Calculated properties

DFT-r2SCAN run on nickel at the coincidence-lattice interface between Mo(110) and the Si-terminated (111) face of cubic 3C-SiC, solute on the most compressed Mo site, one per 0.84 nm², 6:5 cell match, 19.5° rotation, SiC strain 2.3% and 0.2% (remark: not checked against measurements; an idealized interface, with no sites tried inside the SiC) finished: impurity segregation energy with respect to the substitutional position in bulk Mo (negative = attractive) = -0.33 eV
DFT-r2SCAN run on Rh at a Σ17(530)[001] STGB of bcc Mo, Mo-site substitution at the site of greatest compression, GB area per solute 0.87 nm² (remark: this method missed its lab check) finished: impurity segregation energy with respect to the substitutional position in bulk Mo (negative = attractive) = -0.91 eV
DFT-r2SCAN run on Ca at the Mo(001)/TiN(001) coincidence interface, solute on the most compressed Mo site, one per 0.79 nm², 8:9 cell match, 45° rotation, TiN strain -0.7% and -0.7% (remark: not checked against measurements; an idealized interface, with no sites tried inside the TiN) finished: impurity segregation energy with respect to the substitutional position in bulk Mo (negative = attractive) = -0.74 eV
RPBE run on Sn at the Mo/TaN coincidence phase boundary, (110) plane of Mo against the Ta-terminated (0001) plane of WC-type TaN, solute coverage 1 atom per 1.05 nm², 15:14 coincidence cell, 0.4° rotation, TaN strained 1.4% and -0.7% (remark: not checked against measurements; an idealized interface, with no sites tried inside the TaN) finished: solute segregation energy to the lowest-energy site from a substitutional site in bulk Mo (negative if bound) = -0.40 eV
DFT-r2SCAN run on interfacial P at coincident Mo(110)/w-AlN(000-1) (N-terminated), on the most loosely packed Mo site, 0.84 nm²/solute, 6:5 matched surface cells, rotated 19.5°, AlN strained by 1.4%/-0.6% (remark: not checked against measurements; an idealized interface, with no sites tried inside the AlN) finished: impurity segregation energy with respect to the substitutional position in bulk Mo (negative = attractive) = 0.10 eV
DFT-r2SCAN run on Au-decorated Mo(110)–bcc Ta(110) coincidence interface, solute replacing Mo at its most open site, area per solute 0.63 nm², 9:8 surface unit-cell matching, misorientation 19.5°, Ta ε = 1.1% / 1.1% (remark: not checked against measurements; an idealized interface, with no sites tried inside the Ta; an atom of the conductor has entered the other material) finished: impurity segregation energy with respect to the substitutional position in bulk Mo (negative = attractive) = -1.01 eV
DFT-r2SCAN run on Hf at the Mo/β-Si3N4 coincidence phase boundary, (110) plane of Mo against (0001) plane of β-Si3N4, solute coverage 1 atom per 1.05 nm², 15:2 coincidence cell, 19.5° rotation, Si3N4 strained 3.6% and 1.5% (remark: not checked against measurements; an idealized interface, with no sites tried inside the Si3N4) finished: solute segregation energy to the lowest-energy site from a substitutional site in bulk Mo (negative if bound) = -1.29 eV
DFT-r2SCAN run on interfacial Ga at coincident Mo(110)/Ru(0001), Mo site, d = 1.2 Å from interface, 1.05 nm²/solute atom, surface cells 15:16, twist θ = 24.7°, ε(Ru) = 3% and 0.9% (remark: not checked against measurements; an idealized interface, with no sites tried inside the Ru) finished: impurity segregation energy with respect to the substitutional position in bulk Mo (negative = attractive) = -0.31 eV